Calculated properties

Crystal; Space group; Case; Theory; Result
Ge2Si; C2/m, no. 12; (1 0 0) facet, 12.0 Å film with H-terminated surfaces; HSE06@PBE; theoretical band gap 1.55 eV
ordered GeS1.5Se0.5; R-3m, no. 166; -; GGA-PBEsol; heat of formation -0.22 eV per atom